Computed values

## ordered ZrS$_{0.5}$Se$_{1.5}$, freestanding sheet
DFT (LDA) results
ionization potential: 6.03 eV